We ran r²SCAN molecular dynamics on the recoil ejection of SiCl3 from the surface of Si(111):H (1 H per top Si) + 2.6 HCl/nm² (1.15 nm² cell, 0 K, one simulation of a 4.052 eV kick along the outward normal to the whole SiCl₃ unit, which is anchored by 1 Si-Si bond and whose Si sits 0.82 Å below the top atom) and found that its kinetic energy of the SiCl3 along the normal (at 22.79 fs) is 3.36 eV, its kinetic energy of the SiCl3 along the normal (at 46.99 fs) is 2.37 eV, its kinetic energy of the SiCl3 along the normal (at 77.79 fs) is 1.33 eV and its kinetic energy of the SiCl3 along the normal (at 123.99 fs) is 0.44 eV.